First-principles data

* Re3P (space group I-42m, No. 121): MACE-MPA-0 (machine-learned potential) bulk modulus 372 GPa
* WReSe4 (space group P-6m2, No. 187): DFT (LDA) volume 19.5 Å³ per atom
* Co3NiSi4 (space group R3, No. 146): DFT-r2SCAN (remark: doubtful: it includes the strain energy of another functional's geometry) energy of formation -0.46 eV per atom
* ordered Sc0.5Ga0.5N (space group P3m1, No. 156): DFT-PBEsol volume 12.7 Å³ per atom